orthorhombic SiS<sub>2</sub> [Ibam], Al<sub>Si</sub> defect / DD-RSH-CAM / trap level E<sub>t</sub> − E<sub>v</sub> (0/-) 1.16 eV / trap depth E<sub>c</sub> − E<sub>t</sub> (0/-) 3.75 eV
YCuW2O8 [P-1], substitutional nitrogen impurity at the oxygen site, 2i position, fractional coordinates 0.46, 0.3, 0.52 / r²SCAN with HSE06 band edges (remark: further charges may be stable) / trap level E<sub>t</sub> − E<sub>v</sub> (0/-) 0.58 eV / trap depth E<sub>c</sub> − E<sub>t</sub> (0/-) 1.78 eV
cristobalite-type BAsO<sub>4</sub> [I-4], V<sub>B</sub> defect / HSE06 (remark: further charges may be stable) / trap level E<sub>t</sub> − E<sub>v</sub> (2+/+) 0.28 eV / trap depth E<sub>c</sub> − E<sub>t</sub> (2+/+) 6.58 eV / trap level E<sub>t</sub> − E<sub>v</sub> (+/0) 2.61 eV / trap depth E<sub>c</sub> − E<sub>t</sub> (+/0) 4.26 eV / trap level E<sub>t</sub> − E<sub>v</sub> (0/-) 3.24 eV / trap depth E<sub>c</sub> − E<sub>t</sub> (0/-) 3.62 eV
TiGeO4 [Cmmm], Cl on O's site, site 4h at 0.2 0 0.5 / HSE06 (remark: further charges may be stable) / trap level E<sub>t</sub> − E<sub>v</sub> (+/0) 2.85 eV / trap depth E<sub>c</sub> − E<sub>t</sub> (+/0) 0.05 eV